[r2SCAN] ScRu3Ga2 [Cmmm, no. 65]: shear modulus = 86.4 GPa, Young's modulus = 225 GPa, Poisson ratio = 0.30, density = 9.35 g/cm³, hydrostatic bulk modulus = 187 GPa, universal anisotropy index = 0.15
[r2SCAN] CaCu5-type SrCu5 [P6/mmm, no. 191]: shear modulus = 33.8 GPa, Young's modulus = 90.3 GPa, Poisson ratio = 0.34, density = 7.16 g/cm³, hydrostatic bulk modulus = 90.7 GPa, universal anisotropy index = 0.22
[r2SCAN] Ti4SiN2 [Cmcm, no. 63]: shear modulus = 118 GPa, Young's modulus = 297 GPa, Poisson ratio = 0.26, density = 4.86 g/cm³, hydrostatic bulk modulus = 205 GPa, universal anisotropy index = 0.36
[r2SCAN] Ti6In2O [Fm-3m]: shear modulus = 58.7 GPa, Young's modulus = 154 GPa, Poisson ratio = 0.31, density = 6.13 g/cm³, hydrostatic bulk modulus = 136 GPa, universal anisotropy index = 2.4
[r2SCAN+rVV10] BaSr2Ge3S9 [P-1, no. 2]: shear modulus = 18.3 GPa, Young's modulus = 45.3 GPa, Poisson ratio = 0.23, density = 3.52 g/cm³, hydrostatic bulk modulus = 26.4 GPa, universal anisotropy index = 0.75
[r2SCAN] TaRu5Si4 [P4/mmm, no. 123]: shear modulus = 99.3 GPa, Young's modulus = 266 GPa, Poisson ratio = 0.34, density = 10.2 g/cm³, hydrostatic bulk modulus = 276 GPa, universal anisotropy index = 0.82
[r2SCAN] Y6ZnGe2S14 [P3]: shear modulus = 29.3 GPa, Young's modulus = 76.2 GPa, Poisson ratio = 0.30, density = 4.07 g/cm³, hydrostatic bulk modulus = 61.2 GPa, universal anisotropy index = 1.8
[r2SCAN] LaY5In6 [Immm]: shear modulus = 21.6 GPa, Young's modulus = 57.7 GPa, Poisson ratio = 0.34, density = 6.47 g/cm³, hydrostatic bulk modulus = 59.2 GPa, universal anisotropy index = 7.0
[r2SCAN] half-Heusler ScPtSb [F-43m]: shear modulus = 60.3 GPa, Young's modulus = 156 GPa, Poisson ratio = 0.29, density = 9.38 g/cm³, hydrostatic bulk modulus = 124 GPa, universal anisotropy index = 0.12
[r2SCAN] Ni2CuB2 [P4/mbm, no. 127]: shear modulus = 94.9 GPa, Young's modulus = 254 GPa, Poisson ratio = 0.34, density = 7.95 g/cm³, hydrostatic bulk modulus = 257 GPa, universal anisotropy index = 1.5
[r2SCAN] Y3AgIn3Ge2 [P-62m, no. 189]: shear modulus = 34.5 GPa, Young's modulus = 90.0 GPa, Poisson ratio = 0.30, density = 6.98 g/cm³, hydrostatic bulk modulus = 76.3 GPa, universal anisotropy index = 0.35
[r2SCAN] Ti2ZnAl [P4/mmm, no. 123]: shear modulus = 73.6 GPa, Young's modulus = 182 GPa, Poisson ratio = 0.24, density = 4.94 g/cm³, hydrostatic bulk modulus = 116 GPa, universal anisotropy index = 0.97
[r2SCAN] EuZnSi [P63/mmc, no. 194]: shear modulus = 48.3 GPa, Young's modulus = 114 GPa, Poisson ratio = 0.18, density = 6.17 g/cm³, hydrostatic bulk modulus = 56.9 GPa, universal anisotropy index = 0.51
[r2SCAN] Ba2GaSn3 [Cm, no. 8]: shear modulus = 25.5 GPa, Young's modulus = 62.3 GPa, Poisson ratio = 0.22, density = 5.71 g/cm³, hydrostatic bulk modulus = 36.9 GPa, universal anisotropy index = 1.1
[r2SCAN] La2Pd6GeB [R-3m, no. 166]: shear modulus = 38.1 GPa, Young's modulus = 104 GPa, Poisson ratio = 0.36, density = 9.01 g/cm³, hydrostatic bulk modulus = 123 GPa, universal anisotropy index = 0.41
[r2SCAN] La2Zn3Al5 [P-4m2]: shear modulus = 49.8 GPa, Young's modulus = 123 GPa, Poisson ratio = 0.23, density = 5.01 g/cm³, hydrostatic bulk modulus = 76.7 GPa, universal anisotropy index = 0.36
[r2SCAN] Rh8Pt [I4/mmm]: shear modulus = 156 GPa, Young's modulus = 396 GPa, Poisson ratio = 0.27, density = 13.5 g/cm³, hydrostatic bulk modulus = 283 GPa, universal anisotropy index = 0.25
[r2SCAN] Pt2Cu5Au2 [C2/m]: shear modulus = 50.1 GPa, Young's modulus = 138 GPa, Poisson ratio = 0.37, density = 14.8 g/cm³, hydrostatic bulk modulus = 182 GPa, universal anisotropy index = 1.1
[r2SCAN] V3AsTe3 [P63/m, no. 176]: shear modulus = 38.0 GPa, Young's modulus = 88.1 GPa, Poisson ratio = 0.16, density = 5.96 g/cm³, hydrostatic bulk modulus = 42.6 GPa, universal anisotropy index = 0.15
[r2SCAN+rVV10] ZrTaTe4 [P-3m1, no. 164]: shear modulus = 22.6 GPa, Young's modulus = 54.4 GPa, Poisson ratio = 0.21, density = 7.51 g/cm³, hydrostatic bulk modulus = 28.7 GPa, universal anisotropy index = 1.2
[r2SCAN+rVV10] Sr2As [I4/mmm, no. 139]: shear modulus = 25.8 GPa, Young's modulus = 62.0 GPa, Poisson ratio = 0.20, density = 4.29 g/cm³, hydrostatic bulk modulus = 34.0 GPa, universal anisotropy index = 0.28
[r2SCAN+rVV10] La6SbAs3Se2 [C2/m, no. 12]: shear modulus = 40.8 GPa, Young's modulus = 103 GPa, Poisson ratio = 0.26, density = 6.20 g/cm³, hydrostatic bulk modulus = 70.2 GPa, universal anisotropy index = 1.3
[r2SCAN] Sc6SnGe2Te3 [C2/m, no. 12]: shear modulus = 41.0 GPa, Young's modulus = 103 GPa, Poisson ratio = 0.25, density = 5.24 g/cm³, hydrostatic bulk modulus = 68.2 GPa, universal anisotropy index = 0.62
[r2SCAN] Co4Al13 [C2/m, no. 12]: shear modulus = 71.1 GPa, Young's modulus = 180 GPa, Poisson ratio = 0.27, density = 4.11 g/cm³, hydrostatic bulk modulus = 129 GPa, universal anisotropy index = 0.55 [experiment: Co4Al13 (orthorhombic, Pmn21): density 3.962 g/cm³ (single crystal)]